Calculated properties

We ran r²SCAN on a zinc–lithium defect pair (Zn(Ga)–Li(Ga)) in GaN (net spin moment: 2 μB for charge -1, 1 μB for charge -2) (remark: the pair isn't bound at some charges; such barriers missed their lab check, and real ones can be far lower) and found that its Marcus capture barrier (hole capture at charge -2) is 0.19 eV.
When As on Al's site in wurtzite AlN (P63mc) (net spin 1 μB at charge -3 and 0 μB at charge -4) is calculated with HISS (remark: one charge is never the lowest (negative U); an unsure charge correction; such values missed their lab check), the relaxation energy (charge -3, from the geometry of charge -4) is 0.92 eV, the Huang Rhys factor (charge -3, from the geometry of charge -4) is 17, the effective phonon energy (charge -3, along the -3/-4 configuration coordinate) is 47 meV, the relaxation energy (charge -4, from the geometry of charge -3) is 1.02 eV, the Huang Rhys factor (charge -4, from the geometry of charge -3) is 19 and the effective phonon energy (charge -4, along the -3/-4 configuration coordinate) is 48 meV.
When a silver substitutional on gallium (Ag(Ga)) in monoclinic Ga2O3 (charge -1, spin 1/2, on the Ga site with 6 O at a mean 2.00 Å, about C1 symmetry, nucleus: O with 2 Ga at 1.80 Å and 1 Ag at 2.08 Å, 2.08 Å from the atom with the most spin) is calculated with HSE, the isotropic ¹⁷O hyperfine coupling a is -79.8 MHz, the axial ¹⁷O hyperfine coupling b (A∥ = a + 2b) is -15.8 MHz, the quadrupole coupling eQVzz/h of ¹⁷O is 7.11 MHz, the field-gradient asymmetry η is 0.03, the net spin on the atom (in its Voronoi cell) is 0.096 electrons and the net s spin on the atom (in its PAW sphere) is 0.010 electrons.
When tin substituting for indium together with added fluorine near the amorphous HfO2/amorphous In2O3 interface (3.0 Å from interface 1 on the amorphous In2O3 side) is calculated with HSE (remark: one site in one model; the glass itself may hold the carrier; involves a charge at which the stack's own anions bond to each other; this method missed its lab check), the transition level above valence band of amorphous In2O3 (+2/0) is 1.12 eV.
When a hydrogen–calcium defect pair (H(i)–Ca(Hf)) in monoclinic HfO2 (0 charge state, S = 1/2, symmetry close to C1) is calculated with DD-PBE0 on HSE06 geometries (remark: this charge is never the stable one), the net spin on all the Ca atoms is 0.01 electrons, the net spin on all the H atoms is 0.00 electrons, the net spin on all the Hf atoms is -0.03 electrons and the net spin on all the O atoms is 1.03 electrons.
When Sb_1 on Ir(111) (unreacted with the surface) is calculated with r2SCAN+rVV10 (remark: this method missed its lab check), the binding energy against the free atom (positive if bound) is 4.82 eV.
We ran r²SCAN on chlorine incorporated in place of oxygen in an amorphous InGaZnO4 network quenched at 270 kelvin per picosecond (at an O site with original Zn–O bonds of 1.87 and 1.98 Å and In–O bonds of 2.08 and 2.22 Å) (remark: a learned potential made the glass; not checked against measurements; one site in one model; one of its charges may have a lower form; includes a lasting rearrangement of the glass) and found that its transition level below conduction band (+1/-1) is -0.91 eV.
When HCOOH* → CHOH* + O* on acac-precovered Ru(10-15) (1.8 acac/nm²) (1.69 nm² cell, acac: acetylacetonate) is calculated with harmonic transition-state theory on optB88-vdW//rev-vdW-DF2 (remark: the same calculation in rev-vdW-DF2 missed its lab check on clean surfaces' barriers; the barrier may be far too high, as the path may not begin at the reactant's lowest pose; the barrier may be too low, as DFT didn't follow the whole path), the log10 of the forward rate constant in s⁻¹ (200 °C) is 4.3, the log10 of the forward rate constant in s⁻¹ (300 °C) is 5.7, the log10 of the forward rate constant in s⁻¹ (400 °C) is 6.8 and the log10 of the backward rate constant in s⁻¹ (300 °C, per site at unit coverages) is -0.5.
We ran r²SCAN on Hf substituting for W in amorphous Ta40W35Si25 (mean across local environments, one per site) (remark: a learned potential made the glass) and found that its Bader charge of Hf is 1.16 e, its Bader volume of Hf is 13.8 Å³, its magnetic moment of Hf is 0 μB and its distance from Hf to its nearest atom is 2.55 Å.
We ran PBEsol on rescaled r2SCAN geometries on diffusion of interstitial nitrogen in AlTa2C (P6_3/mmc) (remark: not checked against measurements) and found that its migration barrier for diffusion within the (001) plane (without zero-point energy) is 2.62 eV and its migration barrier for diffusion within the (001) plane (with zero-point energy from r2SCAN) is 2.58 eV.
When an O atom (bonded to 2 Si at 1.61 to 1.63 Å with an angle of 143°; 4.8 Å from the defect's centre; 1.1 Å into the amorphous SiO2 from the Si0.75Ge0.25/SiO2 interface at the channel's upper face) at a Si vacancy with added 3 H (charge 0; spin moment 1 μB; 2.9 Å into the Si0.75Ge0.25 from the Si0.75Ge0.25/SiO2 interface at the channel's upper face) in a stack of HfO2/SiO2/Si0.75Ge0.25(001) (channel strained to Si) is calculated with PBEsol ΔSCF on HSE06 geometries (remark: atoms' shifts narrowly missed their lab check; one small model of the interface; the alloy is an ordered stand-in), the initial-state part of the O 1s shift (relative to the same atom without the defect) is 0.00 eV and the final-state (screening) part of the O 1s shift (relative to the same atom without the defect) is 0.01 eV.
When a nitrogen–nitrogen defect pair (N(O)–N(O)) in cubic Y2O3 (charge +1, C2 symmetry, atom: the other of the defect's two N, with 1 N and 3 Y as neighbours) is calculated with r²SCAN, the single-atom (Einstein) wavenumber (stiffest axis, with all other atoms held) is 782 cm-1, the single-atom (Einstein) wavenumber (middle axis, with all other atoms held) is 413 cm-1 and the single-atom (Einstein) wavenumber (softest axis, with all other atoms held) is 275 cm-1.